Computed values

Compound  Functional  Remark  Adsorption free energy in the harmonic approximation at 200 °C and 10 Pa [eV]  Adsorption free energy in the harmonic approximation at 300 °C and 10 Pa [eV]  Adsorption free energy in the harmonic approximation at 400 °C and 10 Pa [eV]
RuCl4 adsorbed on Ru/Si-terminated CsCl-type RuSi(110)  r²SCAN+rVV10//rev-vdW-DF2  the same calculation in rev-vdW-DF2 missed its lab check on binding energies; may be bound too weakly, as this method favours another spin  -3.16  -2.87  -2.59
H2 adsorbed on Si-terminated TiSi(210) (axes b < c < a)  r²SCAN+rVV10//rev-vdW-DF2  the same calculation in rev-vdW-DF2 missed its lab check on binding energies  0.58  0.78  0.97
SiH3I/PtSi(011), Si-terminated, axes b < a < c  r²SCAN+rVV10//rev-vdW-DF2  the same calculation in rev-vdW-DF2 missed its lab check on binding energies  0.60  0.83  1.05
Al(C2H5)2F adsorbed on Al-terminated RuAl(100)  optB88-vdW//rev-vdW-DF2  the same calculation in rev-vdW-DF2 missed its lab check on binding energies  -0.66  -0.36  -0.06
Al3Sc(111) slab with Al/Sc termination carrying adsorbed Al(CH3CH(CH2)CH3)Br2  optB88-vdW//rev-vdW-DF2  the same calculation in rev-vdW-DF2 missed its lab check on binding energies  -0.82  -0.54  -0.26
Co(CH2CHCH2)(CO)3* on Co/Si-terminated CoSi(100)  rev-vdW-DF2  this method missed its lab check on binding energies; some starts fell apart, so it may be short-lived  -0.48  -0.16  0.15
Al(CH3)2I on the (111) surface of molybdenum  optB88-vdW//rev-vdW-DF2  the same calculation in rev-vdW-DF2 missed its lab check on binding energies; some starts fell apart, so it may be short-lived  -1.94  -1.64  -1.35
CFCOH on the (211) surface of rhodium  optB88-vdW//rev-vdW-DF2  the same calculation in rev-vdW-DF2 missed its lab check on binding energies  -3.14  -2.84  -2.55
CH3CHNCH3 adsorbed on the (010) surface of ScSi with mixed Sc/Si termination (lattice parameters c < a < b)  optB88-vdW//rev-vdW-DF2  the same calculation in rev-vdW-DF2 missed its lab check on binding energies; the program warned about an electronic state  -0.39  -0.13  0.14
adsorbed Si2Cl6 on Si-terminated Mo5Si3(110)  optB88-vdW//rev-vdW-DF2  the same calculation in rev-vdW-DF2 missed its lab check on binding energies  0.61  0.87  1.12
NO adsorbed on Al-terminated γ-TiAl(110)  optB88-vdW//rev-vdW-DF2  the same calculation in rev-vdW-DF2 missed its lab check on binding energies  -2.67  -2.41  -2.15
IrAl(110) slab with Al/Ir termination carrying adsorbed Al(CH3CH(CH2)CH3)F2  rev-vdW-DF2  this method missed its lab check on binding energies  -0.77  -0.48  -0.19
atomic F on the Si-terminated MoSi2(112) surface (tetragonal phase)  RPBE//rev-vdW-DF2  the same calculation in rev-vdW-DF2 missed its lab check on binding energies  -4.20  -3.99  -3.78
CH3F adsorbed on C49 TiSi2(021) with Si termination (a < c < b setting)  optB88-vdW//rev-vdW-DF2  the same calculation in rev-vdW-DF2 missed its lab check on binding energies  0.73  0.91  1.09
AlCl adsorbed on Al-terminated θ-CuAl2(001)  RPBE//rev-vdW-DF2  the same calculation in rev-vdW-DF2 missed its lab check on binding energies  -0.14  0.10  0.33
surface-bound SiBr3CH3 on silicon-terminated tetragonal WSi2(112)  r²SCAN+rVV10//rev-vdW-DF2  the same calculation in rev-vdW-DF2 missed its lab check on binding energies  0.75  1.01  1.26
SiH2Cl2/IrSi(011), Si-terminated, axes b < a < c  optB88-vdW//rev-vdW-DF2  the same calculation in rev-vdW-DF2 missed its lab check on binding energies; some starts fell apart, so it may be short-lived  0.68  0.92  1.15
NHNH on the (211) surface of iridium  r²SCAN+rVV10//rev-vdW-DF2  the same calculation in rev-vdW-DF2 missed its lab check on binding energies  -1.99  -1.73  -1.48
W(110) with adsorbed cyclo-CH2CH2CH2CHCH  RPBE//rev-vdW-DF2  the same calculation in rev-vdW-DF2 missed its lab check on binding energies  0.61  0.89  1.17
Al(CH3CH(CH2)CH3)2(CH2CHCH2) adsorbed on Al/Co-terminated CoAl(110)  rev-vdW-DF2  this method missed its lab check on binding energies; a bond is so stretched that an adsorbate may be little more than its pieces; the program warned about an electronic state; some starts fell apart, so it may be short-lived  -1.69  -1.38  -1.07
RhCl(CO)2 on Si-terminated MnP-type RhSi(011), axes b < a < c  r²SCAN+rVV10//rev-vdW-DF2  the same calculation in rev-vdW-DF2 missed its lab check on binding energies  -2.40  -2.11  -1.83
HfBr3* on Hf/N-terminated HfN(100)  optB88-vdW//rev-vdW-DF2  the same calculation in rev-vdW-DF2 missed its lab check on binding energies  -2.89  -2.60  -2.32
CH3CH(CH3)CH3* on N/Ti-terminated TiN(100)  rev-vdW-DF2  this method missed its lab check on binding energies  0.69  0.90  1.12
CpH adsorbed on Si/Ti-terminated Ti5Si3(0001)  rev-vdW-DF2  this method missed its lab check on binding energies; the program warned about an electronic state  -0.93  -0.66  -0.38